crystal  space group  system  theory  remark  result
scheelite zirconium orthogermanate  -  (001) plane strained biaxially by -1.5%  PET-MAD-S 1.6 (machine-learned potential)  -  lowest Γ-point phonon frequency excluding acoustic modes (imaginary reported as negative) 163.7 cm^-1
BiSb₃Te₆  Pm, #6  -  rVV10  -  lowest Γ-point phonon frequency excluding acoustic modes (imaginary reported as negative) 34.97 cm^-1
CdGeTeO6  P312  -  MACE-MPA-0 (machine-learned potential)  -  lowest Γ-point phonon frequency excluding acoustic modes (imaginary reported as negative) 118.2 cm^-1
Bi2OS2  P4/nmm  +4.5% shear strain between [001] and [100]  HSE06+D3  -  lowest Γ-point phonon frequency excluding acoustic modes (imaginary reported as negative) 24.39 cm^-1
barium lithium orthosilicate  I4̄2m, #121  -  r2SCAN  -  lowest Γ-point phonon frequency excluding acoustic modes (imaginary reported as negative) 128.4 cm^-1; mean electronic dielectric constant ε∞ 2.996; orientationally averaged refractive index in the long-wavelength limit 1.731; birefringence (ne − no) 0.019
Ni₂FeTe₄  C2/m, #12  -  HSE06  -  lowest Γ-point phonon frequency excluding acoustic modes (imaginary reported as negative) 42.64 cm^-1
SrAuLiSi2  I-4m2  -  HSE06  -  lowest Γ-point phonon frequency excluding acoustic modes (imaginary reported as negative) 94.31 cm^-1
SnSiC  Imm2, #44  -  PET-OMat-S (machine-learned potential)  -  lowest Γ-point phonon frequency excluding acoustic modes (imaginary reported as negative) 85.84 cm^-1
TiMoS3Se  P3m1  -  rVV10  -  lowest Γ-point phonon frequency excluding acoustic modes (imaginary reported as negative) 26.89 cm^-1
Rh₃V  Pm3̄m, #221  uniaxially strained by +0.75% along [111]  HSE12  -  lowest Γ-point phonon frequency excluding acoustic modes (imaginary reported as negative) 109.3 cm^-1
W₂TaZrSi₂  Fmm2, #42  -  MACE-MPA-0 (machine-learned potential)  -  lowest Γ-point phonon frequency excluding acoustic modes (imaginary reported as negative) 82.20 cm^-1
PtRuO₄  Cmmm, #65  at a pressure of 6 GPa  HSE06  doubtful: the run may have ended in a false, metastable or unconverged electronic or spin state  lowest Γ-point phonon frequency excluding acoustic modes (imaginary reported as negative) -1300 cm^-1